| compound | symmetry | case | theory | result |
|---|---|---|---|---|
| LaLuAl₂O₆ | P4/mmm, #123 | under an applied pressure of 1.5 GPa | PBEsol | electron effective mass 0.49 m0 |
| ordered GeTe₀.₂₅Se₀.₇₅ | R3m, #160 | under an applied pressure of 8 GPa | PBEsol | atomic volume 20.4 Å3/atom |